First-principles data

Formula, Symmetry, Case, Functional, Remark, Work function [eV]
tetragonal TaRuN(100), P4/nmm, 4.5 Å thick film, DFT (r2SCAN), -, 4.39
orthorhombic ordered PdGe0.5Si0.5(100), Pmn2_1, 7.0 Å thick film, DFT (PBE), -, 4.53
GeGaSbTe4, R3m, "sheet, 2 layers", rev-vdW-DF2, doubtful, 5.06
C16 Zr2Fe(101), -, 4.2 Å thick film, DFT (r2SCAN), -, 3.64
tetragonal LaNiSi(110), I4_1md, 5.8 Å thick film, DFT (LDA), -, 3.52
LiAuAsCl, Pmmn, "(010) surface, 14.3 Å film", DFT (PBE), -, 4.87
rhombohedral TiWC2(11-20), R-3m, 6.0 Å thick film, r2SCAN+rVV10, -, 4.25
orthorhombic VWSi4(010), Cmmm, 7.8 Å thick film, DFT (PBE), -, 4.37
marcasite-type NiAs2(100), -, 9.3 Å thick film, DFT (PBE), -, 4.71
tetragonal NbGe2(001), I4/mmm, 12.7 Å thick film, DFT (PBE), -, 4.11
monoclinic NiCu5(010), C2/m, 5.4 Å thick film, DFT (PBE), -, 4.70
monoclinic TaWMo3(010), Cm, 4.5 Å thick film, DFT (PBEsol), -, 4.56
LiAg2, -, "(001) film, thickness ≈ 14 Å, indexed as {0001} in the underlying hexagonal cell, Cu substituted for the outermost Ag", PBE+D3(BJ), -, 3.74
HfSTe, P3m1, "sheet, 1 layer", DFT (LDA), doubtful, 5.00
monoclinic Ni3Al4(001), C2/m, 13.7 Å thick film, RPBE, -, 4.28
tetragonal ZrSiTe(100), P4/nmm, 9.3 Å thick film, DFT (PBEsol), -, 4.38